* (11-20)-oriented MgCd3Se2Te2 surface (P3m1), 9.0 Å film: PBEsol ionization potential (IP) 5.63 eV
* B2 CoAl (Pm-3m): PBE volume per atom 11.6 Å³ per atom
* (11-20)-oriented BePdF6 surface (R-3), 4.8 Å film: PBE surface energy σ 0.48 J m⁻²
* Li4PdCdIn2 (R3m), neutral Cd-on-Li antisite defect (Cd_Li) (site 2 of 4), 32-atom cell, from the pure elements: PET-MAD-S 1.6 (machine-learned potential) formation energy 0.20 eV
* HfZrO4 (P2_1/m): PBEsol lattice parameter along the a axis 5.153 Å, unit-cell edge length b 3.574 Å, cell parameter along the c axis 7.146 Å, D_calc 8.422 g/cm³, average nearest-neighbor distance 2.070 Å, cell angle beta (conventional cell) 90.01 °
* GeSiP2 (Cm): PBE+D3 calculated minimum direct band gap 0.366 eV
* alpha2-Ti3Al, Ge atom occupying an Al lattice site (Ge_Al), 1 in 6: PBEsol substitution energy -0.76 eV
* (010)-oriented SrCa3O4 surface (C2/m), 5.2 Å film: PBE+D3 ionization potential (IP) 3.11 eV
* Y2GeI2 (R-3m), 2D sheet, 3 layers: r2SCAN+rVV10 ionization potential (IP) 4.73 eV
* InGaAsBi (Pmm2), Sn substituting for In, 12.5% Sn: PBE N(E) within ~0.4 eV of EF 0.157 states/eV per atom
* Na2LiF3 (P-3m1), Mn substituting for Li, 1 in 4: PBE (remark: doubtful: the moment doesn't fit the electron count, so bands are partly filled on this k-mesh) calculated maximum bandgap in the neighbourhood of the Fermi energy 3.212 eV, calculated highest occupied to lowest unoccupied eigenvalue gap 0.000 eV
* (100)-oriented PdNiGe2 surface (Pmn2_1), 5.3 Å film: PBEsol average nearest-neighbor distance 2.355 Å, film thickness t from the outermost nuclear positions 3.547 Å, shortest interatomic distance 2.297 Å
* ZrNb3B8 (P6/mmm), neutral B vacancy (site 1 of 2), 24-atom cell: PBE N(E) within ~0.4 eV of EF 0.243 states/eV per atom
* (010)-oriented M'-type YTaO4 surface, 16.3 Å film: PBE0@PBE ionization potential (IP) 9.23 eV
* Si5GeN8 (Pm): PBEsol lattice parameter along the a axis 7.680 Å, unit-cell edge length b 2.939 Å, cell parameter along the c axis 7.703 Å
* TaS2 (R-3m): LDA N(E) within ~0.4 eV of EF 0.443 states/eV per atom
* BaCr2As2 (I4/mmm): PBE (remark: not the ground state) net magnetic moment μ 0.91 μB per atom
* ReGe2 (C2/m), (100) surface, 8.0 Å film: r2SCAN+D3(BJ) calculated energy band gap 0.00 eV
* cristobalite-like BPO4, neutral interstitial O (O_i), 48-atom cell, from the pure elements: MACE-MPA-0+D3(BJ) (machine-learned potential) formation energy 2.30 eV
* AlB3SbAs3 (R3m): PBEsol (remark: doubtful: the gap is so narrow that the bands may be crossed or inverted) calculated energy band gap 0.03 eV
* CoPdNi, (11-20) film, about 8 Å thick, with Pt for the outermost Pd: LDA net magnetic moment μ 0.95 μB per atom
* (10-11)-oriented Sn4As3 surface (R-3m), 7.0 Å film: PBEsol surface energy σ 0.58 J m⁻²
* (0001)-oriented alpha-Ti2O3 surface, 9.3 Å film: PBEsol E_vac − EF 3.20 eV; vs experimental value: Ti2O3 (R-3c): work function = 3.9 eV (single crystal, (10-12) face, UHV cleaved)
* MnFeIn4O8 (F-43m): LDA (remark: not the ground state) maximum site-projected spin moment 3.930 μ_B